We ran r2SCAN on HSE06 geometries on an In vacancy adjacent to a substitutional Se impurity at the P site (VIn–SeP) in InP (indium phosphide) (charge -1, spin 1/2, about Cs symmetry, nucleus: P with 3 In at 2.51 to 2.53 Å, 4.02 Å from the atom with the most spin, mean of 2 alike) and found that its spin-up minus spin-down electron count in the atom's Voronoi cell is 0.029 electrons.
When H in an interstitial position adjacent to a substitutional Al impurity at the Y site (H<sub>i</sub>–Al<sub>Y</sub>) in C-type yttria (charge 0, spin 1/2, on the Y site with 6 O at a mean 2.28 Å, about C1 symmetry, nucleus: Y with 6 O at 2.20 to 2.46 Å, 3.97 Å from the atom with the most spin) is calculated with r2SCAN on HSE06 geometries (remark: this charge is never the stable one), the spin-up minus spin-down electron count in the atom's Voronoi cell is 0.011 electrons.
We ran r2SCAN on HSE06 geometries on a C vacancy adjacent to a substitutional P impurity at the Si site (VC–PSi) in zinc blende silicon carbide (3C polytype, charge 0, spin 1/2, about Cs symmetry, nucleus: Si with 4 C at 1.88 to 1.89 Å, 3.05 Å from the atom with the most spin, mean of 2 alike) and found that its spin-up minus spin-down electron count in the atom's Voronoi cell is 0.011 electrons.
We ran PBEsol on HSE06 geometries on a substitutional Y impurity at the Hf site adjacent to a substitutional W impurity at the Hf site (YHf–WHf) in HfZrO<sub>4</sub> (HZO) in Pc, No. 7 (polar orthorhombic phase, Hf and Zr in alternate (001) planes, charge 0, spin 1/2, about C1 symmetry, nucleus: Zr with 7 O at 2.03 to 2.27 Å, 3.49 Å from the atom with the most spin) and found that its spin-up minus spin-down electron count in the atom's Voronoi cell is 0.006 electrons.
We ran HSE06 on Hg on Zr's site in monoclinic ZrO2 in P21/c (charge -1, spin 1/2, about C1 symmetry, nucleus: Hg with 6 O at 2.12 to 2.43 Å, part of the defect, 2.2 Å from the atom with the most spin) (remark: this charge is never the stable one) and found that its spin-up minus spin-down electron count in the atom's Voronoi cell is 0.191 electrons, its integrated s spin density inside the atomic PAW sphere is -0.027 electrons, its p-orbital spin population in the atom's PAW sphere is -0.014 electrons and its d contribution to the site's PAW-sphere spin magnetisation is 0.215 electrons.
We ran PBEsol on HSE06 geometries on Cu in an interstitial position adjacent to a substitutional Ga impurity at the Si site (Cu<sub>i</sub>–Ga<sub>Si</sub>) in quartz (silica) in P3<sub>2</sub>21, No. 154 (charge -1, spin 1/2, about C1 symmetry, nucleus: Cu with 2 O at 1.96 to 2.29 Å and 1 Si at 2.34 Å, part of the defect and with the most spin) (remark: this charge is never the stable one) and found that its spin-up minus spin-down electron count in the atom's Voronoi cell is 0.358 electrons.
We ran r2SCAN on HSE06 geometries on a substitutional Se dopant adjacent to a substitutional Ge dopant (SeSi–GeSi) in Si (silicon) (charge +1, spin 1/2, about C3v symmetry, nucleus: Ge with 3 Si at 2.37 to 2.38 Å and 1 Se at 2.66 Å, part of the defect and with the most spin) (remark: probably depends on the cell's size) and found that its spin-up minus spin-down electron count in the atom's Voronoi cell is 0.138 electrons.
We ran HSE06 on Sn on Ge's site next to a vacancy of Si in zinc-blende SiGe in F-43m (an ordered alloy, charge +1, spin 1/2, about Cs symmetry, nucleus: Si with 3 Ge at 2.39 to 2.44 Å and 1 Sn at 2.68 Å, 5.86 Å from the atom with the most spin) (remark: sensitive to the k-mesh) and found that its spin-up minus spin-down electron count in the atom's Voronoi cell is 0.070 electrons, its integrated s spin density inside the atomic PAW sphere is 0.006 electrons and its p-orbital spin population in the atom's PAW sphere is 0.028 electrons.
When vanadium (V, which isn't a vacancy) on Ti's site in anatase TiO2 in I41/amd (charge +2, spin 1/2, about C1 symmetry, nucleus: Ti with 6 O at 1.84 to 2.07 Å, 2.07 Å from the atom with the most spin) is calculated with HSE06 (remark: a lower, rearranged state exists), the spin-up minus spin-down electron count in the atom's Voronoi cell is -0.023 electrons, the integrated s spin density inside the atomic PAW sphere is -0.001 electrons, the p-orbital spin population in the atom's PAW sphere is -0.003 electrons and the d contribution to the site's PAW-sphere spin magnetisation is -0.023 electrons.
We ran HSE06 on a substitutional Nb impurity at the Hf site adjacent to a substitutional C impurity at the O site (NbHf–CO) in monoclinic hafnia in P2<sub>1</sub>/c, No. 14 (charge 0, spin 1/2, on the O site with 4 Hf at a mean 2.20 Å, about C1 symmetry, nucleus: Hf with 6 O at 2.03 to 2.28 Å and 1 C at 2.26 Å, 2.26 Å from the atom with the most spin) (remark: this charge is never the stable one) and found that its spin-up minus spin-down electron count in the atom's Voronoi cell is 0.022 electrons, its integrated s spin density inside the atomic PAW sphere is 0.001 electrons, its p-orbital spin population in the atom's PAW sphere is 0.002 electrons and its d contribution to the site's PAW-sphere spin magnetisation is 0.012 electrons.
We ran DD-PBE0 on HSE06 geometries on C on Si's site next to Ti on Si's site in beta-Si3N4 in P63/m (charge -1, spin 1/2, about Cs symmetry, nucleus: Si with 4 N at 1.67 to 1.75 Å, 3.01 Å from the atom with the most spin, mean of 2 alike) and found that its spin-up minus spin-down electron count in the atom's Voronoi cell is 0.005 electrons.
When a substitutional P impurity at the Si site adjacent to a substitutional C impurity at the N site (PSi–CN) in sinoite (disilicon dinitride oxide) (charge +1, spin 1/2, about C1 symmetry, nucleus: Si with 1 O at 1.69 Å and 3 N at 1.71 Å, 4.29 Å from the atom with the most spin) is calculated with r2SCAN on HSE06 geometries, the spin-up minus spin-down electron count in the atom's Voronoi cell is 0.002 electrons.
When a substitutional Au dopant (AuC) in cubic diamond (carbon) (charge +2, spin 1/2, about C3v symmetry, nucleus: C with 4 C at 1.52 to 1.55 Å, 2.25 Å from the atom with the most spin, mean of 3 alike) is calculated with r2SCAN on HSE06 geometries, the spin-up minus spin-down electron count in the atom's Voronoi cell is 0.037 electrons.
We ran r2SCAN on HSE06 geometries on a substitutional P impurity at the Si site adjacent to a substitutional Al impurity at the Si site (PSi–AlSi) in HfSiO<sub>4</sub> (hafnium silicate) in I4<sub>1</sub>/amd, No. 141 (charge +1, spin 1/2, about Cs symmetry, nucleus: Al with 4 O at 1.70 to 1.81 Å, part of the defect, 1.81 Å from the atom with the most spin) and found that its spin-up minus spin-down electron count in the atom's Voronoi cell is -0.009 electrons.
When a substitutional Li impurity at the Ga site adjacent to a substitutional Fe impurity at the Ga site (LiGa–FeGa) in monoclinic gallium(III) oxide (charge +1, spin 3, on the Ga site with 4 O at a mean 1.84 Å and the Ga site with 6 O at a mean 2.00 Å, about C1 symmetry, nucleus: Fe with 6 O at 1.71 to 2.13 Å, part of the defect and with the most spin) is calculated with r2SCAN on HSE06 geometries, the spin-up minus spin-down electron count in the atom's Voronoi cell is 3.365 electrons.
We ran r2SCAN on HSE06 geometries on Cd on Sn's site in rutile SnO2 in P42/mnm (charge +1, spin 3/2, about C1 symmetry, nucleus: Sn with 6 O at 1.99 to 2.12 Å, 2.12 Å from the atom with the most spin) and found that its spin-up minus spin-down electron count in the atom's Voronoi cell is -0.008 electrons.
When Cd on Ge's site in diamond-cubic Ge in Fd-3m (at the measured lattice, charge 0, spin 1, about C3v symmetry, nucleus: Ge with 4 Ge at 2.44 to 2.46 Å, 2.44 Å from the atom with the most spin, mean of 6 alike) is calculated with PBEsol on HSE06 geometries (remark: probably depends on the cell's size; sensitive to the k-mesh), the spin-up minus spin-down electron count in the atom's Voronoi cell is 0.031 electrons.
We ran PBEsol on HSE06 geometries on a substitutional Y impurity at the La site adjacent to a substitutional Al impurity at the La site (YLa–AlLa) in hexagonal lanthana in P-3m1, No. 164 (charge -1, spin 1/2, about Cs symmetry, nucleus: Y with 7 O at 2.20 to 2.99 Å and 1 Al at 3.19 Å, part of the defect and with the most spin) and found that its spin-up minus spin-down electron count in the atom's Voronoi cell is 0.103 electrons.
We ran PBEsol on HSE06 geometries on W in an interstitial position (W<sub>i</sub>) in GaN (gallium nitride) (charge +1, spin 1/2, about Cs symmetry, nucleus: Ga with 4 N at 1.93 to 1.96 Å, 4.01 Å from the atom with the most spin, mean of 2 alike) and found that its spin-up minus spin-down electron count in the atom's Voronoi cell is 0.003 electrons.